DFT results

When FrAs2Se4 [P-1, triclinic] is calculated with r2SCAN+rVV10, the avg. Bader vol. (Fr) is 38.8 Å^3, the avg. Bader vol. (As) is 22.3 Å^3 and the avg. Bader vol. (Se) is 31.3 Å^3. We ran r²SCAN on Pa2BeB10 [Pbam, orthorhombic] and found that its avg. Bader vol. (Pa) is 18.2 Å^3, its avg. Bader vol. (Be) is 1.9 Å^3 and its avg. Bader vol. (B) is 8.4 Å^3. We ran r²SCAN on Sc4Cu3In [R-3m, rhombohedral] and found that its avg. Bader vol. (Sc) is 12.0 Å^3, its avg. Bader vol. (Cu) is 23.3 Å^3 and its avg. Bader vol. (In) is 28.8 Å^3. We ran r2SCAN+rVV10 on TlYSeS [P6_3mc, hexagonal] and found that its avg. Bader vol. (Tl) is 30.1 Å^3, its avg. Bader vol. (Y) is 14.8 Å^3, its avg. Bader vol. (Se) is 33.0 Å^3 and its avg. Bader vol. (S) is 30.5 Å^3.